Simulation summary

Compound & Space group & Functional & Enthalpy of mixing ΔH_mix with respect to pure Fm3̄m nickel and Fm3̄m ruthenium [meV atom⁻¹] & Poisson's ratio (Voigt–Reuss–Hill average) & vL (polycrystal) [km s⁻¹] & Transverse sound velocity vt of the polycrystalline aggregate [km s⁻¹] & ΘD (elastic) [K] \\
\hline
cubic Ru₃Ni & Pm3̄m & DFT (PBEsol) & 105.8 & 0.275 & 6.723 & 3.748 & 532.9 \\